Calculated properties

Q: What does PBEsol on HSE06 geometries give for yttrium incorporated on the aluminum sublattice neighboring hafnium incorporated on the aluminum sublattice (YAl–HfAl) in α-alumina (R-3c) (charge 0, spin 1/2, about C3 symmetry, nucleus: O with 2 Al at 1.83 to 1.85 Å, 1 Hf at 2.14 Å and 1 Y at 2.28 Å, 2.14 Å from the atom with the most spin, mean of 3 alike)?
A: The ¹⁷O Fermi contact term is -6.35 MHz, the ¹⁷O dipolar hyperfine coupling T (A∥ = a_iso + 2T) is -3.88 MHz, the ¹⁷O quadrupole coupling constant is -3.13 MHz and the spin-up minus spin-down electron count in the atom's Voronoi cell is 0.048 electrons.

Task: estimate the r2SCAN on HSE06 geometries result for Mg on Hf's site next to S on O's site in monoclinic HfO2 (P21/c) (charge +1, spin 1/2, on the O site with 3 Hf at a mean 2.08 Å, about C1 symmetry, nucleus: O with 4 Hf at 2.12 to 2.37 Å, 3.14 Å from the atom with the most spin) (remark: this charge is never the stable one; in a test radical the isotropic part was over 25% off the all-electron value).
Answer: ¹⁷O Fermi contact term -7.47 MHz and ¹⁷O dipolar hyperfine coupling T (A∥ = a_iso + 2T) -4.37 MHz